When the reaction Si-N + H2 → Si-H + H-N of one molecule with one Si-N bond in silicon-rich hydrogenated amorphous silicon nitride (SiN:H) with 13% H (modelled as Si52N56H16) (at one 1.85 Å bond picked for a low transition state, with the attacked Si bonded to 4 N, and the leaving N to 3 Si at angles of 110° and 131° to the bond) is calculated with r²SCAN+rVV10 (remark: this method missed its lab check on reaction energies; the glass is a bond-switching model), the overall reaction energy from the free gas molecule and guest-free glass to the product (negative if downhill) is -0.43 eV.

When *RuH(PF3)2 → *Ru(PF3)2 + *H over Ru(0001) is calculated with optB88-vdW//rev-vdW-DF2 (remark: this method puts whole depositions too far uphill; a bond is so stretched that an adsorbate may be little more than its pieces; a ligand is bound by another atom than usual), the energy of reaction with all species adsorbed separately is -0.06 eV.

When the dissociation step *CHCHCCH → *C2H2 + *CHC on the (110) facet of Mo is calculated with optB88-vdW//rev-vdW-DF2 (remark: not checked against measurements), the energy of reaction with all species adsorbed separately is -0.95 eV.

When the reaction H* + H* → H2(g) (recombinative desorption; both atoms leave one Ge atom) with both atoms from the first of two neighbouring top atoms that aren't dimerised (GeH-H and GeH-H) on H-covered Si(001)-2×1, with its top three layers of Ge (2.36 nm² slab cell) is calculated with ωB97M-V//r²SCAN+rVV10 with a CCSD(T) cluster correction (remark: not checked against measurements), the ΔE to the non-interacting products (reaction energy) is 1.07 eV and the E_rxn, adsorbed final state, no desorption is 1.27 eV.

When *CF3CO → *CCF3 + *O over Ir(111) is calculated with optB88-vdW//rev-vdW-DF2 (remark: not checked against measurements), the energy of reaction with all species adsorbed separately is -0.38 eV.

When the reaction Al(N(CH3)2)2(CH3O)* → Al(N(CH3)2)2* + CH3O* on Al-terminated Al3Ta(110) is calculated with RPBE//rev-vdW-DF2 (remark: this method puts whole depositions too far uphill), the energy of reaction with all species adsorbed separately is 0.34 eV.

When the reaction Ti(CH3)2(Cp)* → Ti(CH3)2* + (Cp)* on Si-terminated C49-TiSi2(021) (axes a < c < b) is calculated with RPBE//rev-vdW-DF2 (remark: this method puts whole depositions too far uphill; a bond is so stretched that an adsorbate may be little more than its pieces), the energy of reaction with all species adsorbed separately is 0.53 eV.

When the etch step *AlF + *F → AlF2(g) (the Al is an adatom, and takes F from the terrace) on (111) surface of aluminum carrying 0.9 F per nm² on the terrace (lateral cell area of 1.10 nm²) is calculated with r²SCAN+rVV10 (remark: not checked against measurements; the initial surface has a lower form), the energy of reaction to the adsorbed products, desorption energy not included is -0.72 eV.

When the reaction HfCp2Me2 → Hf(C5H5)2Me* + Me* (HfCp2Me2 = bis(cyclopentadienyl)dimethylhafnium) at a full inhibitor layer of butanal (bound by butanal → C4H7O* + ½ H2; 4.0 per nm²) on clean W(110) (lateral cell area: 1.48 nm²) is calculated with rev-vdW-DF2//r²SCAN+rVV10 (remark: not checked against measurements; a product has no bond to the surface, and might desorb; other bonds change too; the inhibitors move aside, over an unknown barrier), the energy change of reaction from isolated reactants to adsorbed products is -1.55 eV.

When the reaction N-H* + HfCp(NMe2)3 → N-Hf(C5H5)(NMe2)2* + HNMe2 (HfCp(NMe2)3 = (cyclopentadienyl)tris(dimethylamido)hafnium) at a full inhibitor layer of butylamine (bound by BuNH2 → C4H11N*; 1.7 per nm²) on amorphous Si3N4 with 4.3×10¹⁴ cm⁻² NH2 and 4.3×10¹⁴ cm⁻² NH (lateral cell area: 1.16 nm²) is calculated with r²SCAN+rVV10 (remark: not checked against measurements; its edge-sharing tetrahedra may be unusually reactive; one patch of a glass that a learned potential made; the separated products may be too high; the slab has a lower form), the net reaction energy with reactants and products at infinite separation is -0.59 eV.

We ran r²SCAN+rVV10 on the reaction O-H* + HfCp(NMe2)3 → O-Hf(C5H5)(NMe2)2* + HNMe2 (HfCp(NMe2)3 = (cyclopentadienyl)tris(dimethylamido)hafnium) at a full inhibitor layer of butanoic acid (bound by nPrCOOH + OH* → C4H7O2* + H2O; 3.4 per nm²), less one molecule per cell, on a-SiO2 slab with 4.1 surface OH per nm² (lateral cell area: 1.45 nm²) (remark: not checked against measurements; one patch of a glass that a learned potential made; the separated products may be too high; the slab has a lower form) and found that its net reaction energy with reactants and products at infinite separation is -1.67 eV.

When the reaction CHCHCHCHCHCH* + O* → CHCHCHCHCHC* + OH* on Rh(111) is calculated with r²SCAN+rVV10//rev-vdW-DF2 (remark: not checked against measurements; the slab's lower magnetic state isn't used), the energy of reaction with all species adsorbed separately is -0.02 eV.

We ran optB88-vdW//rev-vdW-DF2 on the elementary step CH3CH(CH2)NCHCNC(CH2)CH2* + O* → CH3CH(CH)NCHCNC(CH2)CH2* + OH* on Ni(111) (remark: not checked against measurements) and found that its energy of reaction with all species adsorbed separately is 0.08 eV.

When the reaction O-H* + Hf(OtBu)4 → O-Hf(OtBu)3* + tBuOH (Hf(OtBu)4 = tetrakis(tert-butoxo)hafnium) on amorphous WO3 surface bearing 4.1 OH groups per square nanometer, a model of the native oxide on W metal (lateral cell area: 1.46 nm²) is calculated with r²SCAN+rVV10 (remark: not checked against measurements; one patch of a glass that a learned potential made), the energy change of reaction from isolated reactants to adsorbed products is -2.09 eV, the net reaction energy with reactants and products at infinite separation is -0.81 eV and the energy of desorption of the volatile product is 1.29 eV.

We ran HSE06-D3(BJ)//r²SCAN+rVV10 on the etch step (*Ge)2GeBr2 + HBr(g) → (*Ge)GeBr3 + *GeH (HBr breaking the Ge-Ge back bond; once the site has reacted with 1 Br2) on Ge(111):Br with one Br per top Ge (lateral cell area of 1.25 nm²) (remark: not checked against measurements; an adsorbed atom starts beneath the surface; includes the strain of a crowded layer; other bonds change too) and found that its reaction energy from the separated reactants to the product is -1.37 eV.

We ran r²SCAN+rVV10 on the reaction Si-H* + Si3H8 → Si-SiH(SiH3)2* + H2 on 2×1-reconstructed Si(100) with both atoms of each dimer terminated by one H apiece (lateral cell area: 1.18 nm²) (remark: not checked against measurements) and found that its energy change of reaction from isolated reactants to adsorbed products is -0.53 eV, its net reaction energy with reactants and products at infinite separation is -0.47 eV and its energy of desorption of the volatile product is 0.06 eV.

When the reaction O-H* + HfCp2Me2 → O-Hf(C5H5)Me2* + CpH (HfCp2Me2 = bis(cyclopentadienyl)dimethylhafnium) on TiN(111) with a full monolayer of O at the next-layer N lattice sites and 1/3 ML H bonded to O (lateral cell area: 0.93 nm²) is calculated with optB88-vdW//r²SCAN+rVV10 (remark: not checked against measurements), the energy change of reaction from isolated reactants to adsorbed products is -1.70 eV, the net reaction energy with reactants and products at infinite separation is -0.93 eV and the energy of desorption of the volatile product is 0.77 eV.

We ran optB88-vdW//r²SCAN+rVV10 on the reaction O-H* + HfCl4 → O-HfCl3* + HCl at a full inhibitor layer of butylamine (bound by BuNH2 + OH* → C4H10N* + H2O; 4.2 per nm²), less one molecule per cell, on a-HfO2 slab with 6.7 surface OH per nm² (lateral cell area: 1.19 nm²) (remark: not checked against measurements; one patch of a glass that a learned potential made; the separated products may be too high) and found that its net reaction energy with reactants and products at infinite separation is -0.99 eV.

When the reaction PH3 → PH2* + H* on a-Al2O3 slab with 7.2 surface OH per nm² (lateral cell area: 1.11 nm²) is calculated with rev-vdW-DF2//r²SCAN+rVV10 (remark: not checked against measurements; one patch of a glass that a learned potential made; the slab has a lower form), the annealed-surface reaction energy, separated reactants to adsorbed products is 1.28 eV.

We ran r²SCAN+rVV10//rev-vdW-DF2 on the reaction SiH3Cl* → SiH3* + Cl* on Si-terminated tetragonal WSi2(112) (remark: not checked against measurements) and found that its energy of reaction with all species adsorbed separately is -1.43 eV.

We ran r²SCAN+rVV10//rev-vdW-DF2 on the reaction vtms* → Si(CH3)3* + CH2CH* on Cu(111) (vtms: vinyltrimethylsilane, SiC5H12) (remark: not checked against measurements) and found that its energy of reaction with all species adsorbed separately is 0.26 eV.

When the elementary step SiHBr* + * → SiBr* + H* on Mo3Si(110) with Si termination is calculated with optB88-vdW//rev-vdW-DF2 (remark: not checked against measurements), the energy of reaction with all species adsorbed separately is 0.25 eV.

We ran PBE0-D3(BJ) on r²SCAN+rVV10 geometries on the reaction Si-O + HBr → Si-Br + H-O of one molecule with one Si-O bond in Si27C18O45H54 supercell representing low-k OSG (SiCOH) with 2 terminal methyls per 3 Si (one bond chosen as representative, 1.62 Å long, coordination 3 O + 1 C at the attacked Si and 2 Si at the leaving O, angle at that O 150°) (remark: the same calculation in r2SCAN+rVV10 missed its lab check on reaction energies; the glass is a bond-switching model) and found that its overall reaction energy from the free gas molecule and guest-free glass to the product (negative if downhill) is 0.55 eV.

When SiH2OCH3* dissociation to CH3O* and SiH2* on the Si termination of ZrSi2(021) (c < a < b setting) is calculated with r²SCAN+rVV10//rev-vdW-DF2 (remark: not checked against measurements), the energy of reaction with all species adsorbed separately is -0.50 eV.